| compound | symmetry | method | distance between the nearest vanadium and sulfur atoms [angstrom] | distance between the nearest rubidium and sulfur atoms [angstrom] |
|---|---|---|---|---|
| VRb3S4 | Pnma | r²SCAN+rVV10 | 2.14 | 3.26 |